Simulation summary

crystal, symmetry, system, theory, remark, result
"one Sb atom on suspended single-layer 1T-HfS2 with a closest-spaced pair of V_S, one per face", -, -, rev-vdW-DF2 on r2SCAN+rVV10 geometries, not checked against measurements; may not be converged; leaving the opening costs more, through-sheet diffusion barrier from where the atom lands 2.07 eV
cubic BAs, "F-43m, cubic", "point defect P_i, defects of charge -1, ignoring scattering from mobile carriers", HSE06 (partly with r2SCAN force constants) + T-matrix and Boltzmann transport, "the same calculation in r2SCAN missed its lab check on dopants that give free carriers; from a small supercell, whose images affect the defect strongly", "κ_L at 300 K with 1 × 10¹⁷ defects/cm³ 1580 W/m-K; lattice thermal conductivity κ_L (300 K, 1e18 defects/cm³) 1240 W/m-K; phononic thermal conductivity at 300 K with 1 × 10¹⁹ defects per cubic centimetre 481 W/m-K; lattice thermal conductivity at 300 K for a defect concentration of 1 × 10²⁰ cm⁻³ 137 W/m-K; phonon heat conductivity for 1 × 10²¹ defects per cubic centimeter at 300 K 57.0 W/m-K"
Ge, -, "point defect B_Ge, at the measured lattice, charge -1, atom: Ge with 1 B at 2.14 Å and 3 Ge at 2.48 to 2.49 Å, 2.1 Å from the defect", PBEsol ΔSCF on r2SCAN geometries, such values missed their lab check; one k-point can split like atoms by about 0.3 eV, "E_B(Ge 2p) − E_B(Ge 2p, perfect crystal) -0.25 eV"
SiH2Cl adsorbate on (021)-oriented C49 TiSi2 terminated by its Si plane (lattice constants a < c < b), -, -, r2SCAN+rVV10//rev-vdW-DF2, the same calculation in rev-vdW-DF2 missed its lab check, "formation energy relative to SiH4(g), HCl(g) and H2(g) -1.84 eV"